Simulation summary

## HfNbSi2P2 (P4mm)
r2SCAN meta-GGA results
intraband plasma frequency: 3.92 eV
root-mean-square Fermi velocity: 6.34 ×10⁵ m/s
ρλ: 21.3 ×10⁻¹⁶ Ω m²
minimum unscreened plasma frequency: 2.15 eV
max. plasma freq.: 4.56 eV
resistivity × MFP along the best axis: 16.0 ×10⁻¹⁶ Ω m²

## Fr<sub>2</sub>AgAmI<sub>6</sub> (Fm-3m, #225)
r2SCAN+rVV10 results
intraband plasma frequency: 1.26 eV
root-mean-square Fermi velocity: 2.20 ×10⁵ m/s
ρλ: 72.8 ×10⁻¹⁶ Ω m²
degree of transport spin polarisation: 100 %

## MgCo<sub>6</sub>AsP<sub>3</sub> (Amm2, #38)
r2SCAN meta-GGA results
intraband plasma frequency: 2.30 eV
root-mean-square Fermi velocity: 2.41 ×10⁵ m/s
ρλ: 25.2 ×10⁻¹⁶ Ω m²
minimum unscreened plasma frequency: 1.96 eV
max. plasma freq.: 2.75 eV
resistivity × MFP along the best axis: 17.0 ×10⁻¹⁶ Ω m²

## CaLa<sub>2</sub>Ag<sub>2</sub>Al<sub>7</sub> (R-3m, #166)
r2SCAN meta-GGA results
intraband plasma frequency: 4.05 eV
root-mean-square Fermi velocity: 5.56 ×10⁵ m/s
ρλ: 17.6 ×10⁻¹⁶ Ω m²
minimum unscreened plasma frequency: 3.53 eV
max. plasma freq.: 4.29 eV
resistivity × MFP along the best axis: 15.1 ×10⁻¹⁶ Ω m²

## Hf<sub>4</sub>CuAlN<sub>2</sub> (P-6m2, #187)
r2SCAN meta-GGA results
intraband plasma frequency: 3.47 eV
root-mean-square Fermi velocity: 4.29 ×10⁵ m/s
ρλ: 19.9 ×10⁻¹⁶ Ω m²
minimum unscreened plasma frequency: 2.02 eV
max. plasma freq.: 4.00 eV
resistivity × MFP along the best axis: 14.9 ×10⁻¹⁶ Ω m²

## VCrMn2 (P4/mmm)
r2SCAN meta-GGA results
intraband plasma frequency: 4.88 eV
root-mean-square Fermi velocity: 6.12 ×10⁵ m/s
ρλ: 13.3 ×10⁻¹⁶ Ω m²
minimum unscreened plasma frequency: 4.84 eV
max. plasma freq.: 4.90 eV
resistivity × MFP along the best axis: 13.0 ×10⁻¹⁶ Ω m²

## Nb<sub>4</sub>Ru (C2/m, #12)
r2SCAN meta-GGA results
intraband plasma frequency: 5.88 eV
root-mean-square Fermi velocity: 5.63 ×10⁵ m/s
ρλ: 8.71 ×10⁻¹⁶ Ω m²
minimum unscreened plasma frequency: 5.33 eV
max. plasma freq.: 6.37 eV
resistivity × MFP along the best axis: 7.32 ×10⁻¹⁶ Ω m²

## Lu<sub>5</sub>Ga<sub>3</sub>O (I4/mcm, #140)
r2SCAN meta-GGA results
intraband plasma frequency: 1.19 eV
root-mean-square Fermi velocity: 3.20 ×10⁵ m/s
ρλ: 128 ×10⁻¹⁶ Ω m²
minimum unscreened plasma frequency: 1.10 eV
max. plasma freq.: 1.36 eV
resistivity × MFP along the best axis: 96.5 ×10⁻¹⁶ Ω m²

## V<sub>2</sub>NiIr<sub>9</sub> (P4/mmm, #123)
r2SCAN meta-GGA results
intraband plasma frequency: 3.94 eV
root-mean-square Fermi velocity: 2.96 ×10⁵ m/s
ρλ: 11.3 ×10⁻¹⁶ Ω m²
minimum unscreened plasma frequency: 3.31 eV
max. plasma freq.: 4.23 eV
resistivity × MFP along the best axis: 9.77 ×10⁻¹⁶ Ω m²

## MgAu<sub>5</sub>In<sub>4</sub> (P1, #1)
r2SCAN meta-GGA results
intraband plasma frequency: 5.65 eV
root-mean-square Fermi velocity: 9.00 ×10⁵ m/s
ρλ: 14.8 ×10⁻¹⁶ Ω m²
minimum unscreened plasma frequency: 5.34 eV
max. plasma freq.: 5.95 eV
resistivity × MFP along the best axis: 13.4 ×10⁻¹⁶ Ω m²

## V<sub>4</sub>CoIr<sub>4</sub> (I4/mmm, #139)
r2SCAN meta-GGA results
intraband plasma frequency: 3.73 eV
root-mean-square Fermi velocity: 3.10 ×10⁵ m/s
ρλ: 12.3 ×10⁻¹⁶ Ω m²
minimum unscreened plasma frequency: 3.08 eV
max. plasma freq.: 4.77 eV
resistivity × MFP along the best axis: 7.75 ×10⁻¹⁶ Ω m²

## Heusler Ni<sub>2</sub>FeAl
r2SCAN meta-GGA results
intraband plasma frequency: 6.55 eV
root-mean-square Fermi velocity: 4.32 ×10⁵ m/s
ρλ: 6.91 ×10⁻¹⁶ Ω m²
degree of transport spin polarisation: 67 %